Simulation summary

barium chlorate (Ba(ClO₃)₂) (space group Fdd2, #43) by DFT-r2SCAN => EFG V_zz (Ba) -3.05 ×10²¹ V/m², asymmetry parameter of the electric field gradient at Ba 0.38, magnitude of e²qQ/h at the Ba site 17.4 MHz, highest nuclear quadrupole resonance frequency of barium 8.91 MHz, EFG V_zz (Cl) -28.8 ×10²¹ V/m², asymmetry parameter of the electric field gradient at Cl 0.03
V₅WMo₆ (space group Immm, #71) by DFT-r2SCAN => absorptive part of the interband relative permittivity at 0.5 eV 51, absorptive part of the interband relative permittivity at 0.75 eV 34, absorptive part of the interband relative permittivity at 1 eV 32, absorptive part of the interband relative permittivity at 1.25 eV 33, absorptive part of the interband relative permittivity at 1.5 eV 31, absorptive part of the interband relative permittivity at 2 eV 26
RhPtB (space group Fdd2, #43) by DFT-r2SCAN => formation energy -0.3 eV/atom
SrScAu2Ga2 (space group P-3m1) by DFT-r2SCAN => absorptive part of the interband relative permittivity at 0.5 eV 23, absorptive part of the interband relative permittivity at 0.75 eV 12, absorptive part of the interband relative permittivity at 1 eV 14, absorptive part of the interband relative permittivity at 1.25 eV 10, absorptive part of the interband relative permittivity at 1.5 eV 12, absorptive part of the interband relative permittivity at 2 eV 18
FeSn₂F₆ (space group P-1, #2) by r2SCAN+U+rVV10 => E above hull 85 meV per atom, mass per unit volume 5.16 g/cc, formation energy E_f calculated with spin–orbit coupling (SOC) -2.370 eV/atom
Rb₃TlPa₂Se₆ (space group C2/m, #12) by r2SCAN+rVV10 shifted to the HSE06 gap => theoretical energy difference ΔE (absorption onset minus band gap) 0.28 eV, direct absorption onset at α = 10 μm⁻¹ 4.04 eV, optical absorption coefficient for vertical transitions at a wavelength of 589 nm 0.00 per μm, photovoltaic efficiency limit of a 0.5 μm film from direct optical transitions 12.3 %
Pd₈AuAl₂ (space group C2/m, #12) by DFT-r2SCAN => unscreened free-carrier plasma energy ħω_p 4.91 eV, smallest principal value of unscreened ħω_p 4.31 eV, plasmonic quality factor −ε_1/ε_2 at 633 nm 0.51, solar absorptance of an opaque sample 34 %, visible transmittance T_vis at a film thickness of 10 nm 27 %, hyperbolic bandwidth 0.00 eV
Ba₅V₃O₁₂F (space group P6₃/m, #176) by DFT-r2SCAN => stiffness matrix element C11 101 GPa, stiffness matrix element C12 46.3 GPa, stiffness matrix element C13 44.7 GPa, stiffness matrix element C33 118 GPa, stiffness matrix element C44 25.9 GPa
Fe₂GaSi (space group Pm-3m, #221) by DFT-r2SCAN => atomic volume 11 Å³ per atom
Zn(O₂)F₂ (space group P2/c, #13) by r2SCAN+rVV10 => Zn 3d PDOS per atom integrated over occupied states 10, DOS-weighted average of E − E_VBM over occupied Zn 3d states -4.52 eV, O 2p PDOS per atom integrated over occupied states 3.7, DOS-weighted average of E − E_VBM over occupied O 2p states -4.63 eV, F 2p PDOS per atom integrated over occupied states 5.8, DOS-weighted average of E − E_VBM over occupied F 2p states -4.25 eV
Cu₂MnGe (space group P4/mmm, #123) by DFT-r2SCAN => formation energy -0.1 eV/atom
Rb₂Li₂NpSe₄ (space group C2/m, #12) by r2SCAN+rVV10 => EFG V_zz (Rb) -2.08 ×10²¹ V/m², asymmetry parameter of the electric field gradient at Rb 0.00, magnitude of e²qQ/h at the Rb site 6.71 MHz, highest nuclear quadrupole resonance frequency of rubidium 3.35 MHz, EFG V_zz (Li) -0.038 ×10²¹ V/m², asymmetry parameter of the electric field gradient at Li 0.41